DFT results

Formula; System; Theory; Remark; Ground-state-site segregation energy from an interstitial site in bulk RuAl (negative if energetically favourable) [eV]
interstitial N at the coincidence interface of RuAl(110) with N-terminated TiN(111); one solute atom per 1.64 nm², matched at 13:21 surface cells, rotated by 11.3°, TiN strained by 1.7% and -1.2%; DFT-r2SCAN; "not checked against measurements; an idealized interface, with no sites tried inside the TiN"; -0.19
Σ3 [1-10](111) symmetric tilt grain boundary in RuAl of CsCl type, doped with N on an interstitial site; 1 solute atom per 0.62 nm²; DFT-PBEsol; not checked against measurements; 0.20
F interstitial at the coincidence-site-lattice interface between RuAl(110) and Si-terminated 3C-SiC(111); solute coverage 1 atom per 1.64 nm², 13:20 coincidence cell, 16.1° rotation, SiC strained 0.8% and -1.3%; RPBE; "not checked against measurements; an idealized interface, with no sites tried inside the SiC"; -2.86
interstitial C at the coincidence interface of RuAl(110) with Ta-terminated WC-type TaN(0001); solute coverage 1 atom per 1.51 nm², 6:10 coincidence cell, 24.7° rotation, TaN strained 1.6% and -0.5%; RPBE; "not checked against measurements; an idealized interface, with no sites tried inside the TaN"; -1.23